Simulation summary

boron replacing silicon at the interface between TaSi2(10-10) and Si(001), 1.12×10¹⁴ cm⁻² by DFT-HSE06 (remark: a nearly equal site gives another shift; this method puts another site lower; an idealized interface; the same calculation in r2SCAN failed its lab check) -> change in n-type Schottky barrier height (doped − undoped) 0.26 eV
Be in place of Ga at the interface of Pt(311) on GaN(10-10), 0.67×10¹⁴ per cm² by DFT-r2SCAN (remark: an idealized interface; this method failed its lab check on Si and Ge) -> change in n-type Schottky barrier height (doped − undoped) 0.02 eV
B in place of Si at the interface of CoSi2(111) on Si(111), type B, 1.95×10¹⁴ per cm² by DFT-r2SCAN (remark: another sort of site lies lower; the Fermi level reaches a band edge; a lone dopant may differ; an idealized interface; this method failed its lab check) -> change in n-type Schottky barrier height (doped − undoped) 0.26 eV
selenium replacing silicon at the interface between ScSi(010) and Si(001), 1.69×10¹⁴ cm⁻² by DFT-HSE06 (remark: the Fermi level reaches a band edge; a lone dopant may differ; an idealized interface; the same calculation in r2SCAN failed its lab check) -> change in n-type Schottky barrier height (doped − undoped) 0.08 eV
B_Si substitutional impurity at the NiSi2(001)∥Si(001) interface, 1.69×10¹⁴ cm⁻² by DFT-r2SCAN (remark: a nearly equal site gives another shift; an idealized interface; this method failed its lab check) -> change in n-type Schottky barrier height (doped − undoped) 0.33 eV
phosphorus replacing germanium at the interface between NiGe(101) and Ge(111), 0.9×10¹⁴ cm⁻² by DFT-r2SCAN (remark: an idealized interface; this method failed its lab check) -> change in n-type Schottky barrier height (doped − undoped) 0.02 eV
phosphorus replacing germanium at the interface between PdGe(001) and Ge(111), 1.2×10¹⁴ cm⁻² by DFT-HSE06 (remark: a coarse k-mesh; an idealized interface; the same calculation in r2SCAN failed its lab check) -> change in n-type Schottky barrier height (doped − undoped) 0.11 eV
phosphorus substituting for arsenic at the Pd(001)/GaAs(001) interface, 1.56×10¹⁴ cm⁻² by DFT-HSE06 (remark: a coarse k-mesh; an idealized interface; the same calculation in r2SCAN failed its lab check on Si and Ge) -> change in n-type Schottky barrier height (doped − undoped) 0.00 eV
Ga in place of Si at the interface of C54-TiSi2(111) on Si(001), 0.56×10¹⁴ per cm² by DFT-r2SCAN (remark: an idealized interface; this method failed its lab check) -> change in n-type Schottky barrier height (doped − undoped) 0.01 eV
substitutional C on the Si site at the CoSi2(001)/Si(001) interface with half an atomic plane of Co, 0.84×10¹⁴ cm⁻² by DFT-r2SCAN (remark: another sort of site lies lower; an idealized interface; this method failed its lab check) -> change in n-type Schottky barrier height (doped − undoped) -0.02 eV
Pd(001)/GaN(0001) contact with an interfacial H interstitial, 0.71×10¹⁴ cm⁻² by DFT-r2SCAN (remark: an idealized interface; this method failed its lab check on Si and Ge) -> change in n-type Schottky barrier height (doped − undoped) -0.01 eV
silicon substituting for gallium at the Pt(001)/GaAs(001) interface, 0.78×10¹⁴ cm⁻² by DFT-r2SCAN (remark: an idealized interface; this method failed its lab check on Si and Ge) -> change in n-type Schottky barrier height (doped − undoped) -0.03 eV
zinc replacing gallium or indium at the interface of TiN(001) on In0.5Ga0.5As(001), 1.44×10¹⁴ cm⁻² by DFT-r2SCAN (remark: the Fermi level reaches a band edge; includes band bending; an idealized interface; this method failed its lab check on Si and Ge) -> change in n-type Schottky barrier height (doped − undoped) 0.65 eV
interstitial fluorine segregated at the NiSi(212)/Si(001) interface, 1.69×10¹⁴ cm⁻² by DFT-r2SCAN (remark: another sort of site lies lower; a lone dopant may differ; an idealized interface; this method failed its lab check) -> change in n-type Schottky barrier height (doped − undoped) 0.11 eV
B in place of Si at the interface of TiC(111) on 4H-SiC(0001), 0.76×10¹⁴ per cm² by DFT-r2SCAN (remark: an idealized interface; this method failed its lab check on Si and Ge) -> change in n-type Schottky barrier height (doped − undoped) -0.09 eV
aluminum replacing silicon at the interface between Sc3Si5(11-20) and Si(001), 1.12×10¹⁴ cm⁻² by DFT-HSE06 (remark: a nearly equal site gives another shift; an idealized interface; the same calculation in r2SCAN failed its lab check) -> change in n-type Schottky barrier height (doped − undoped) 0.20 eV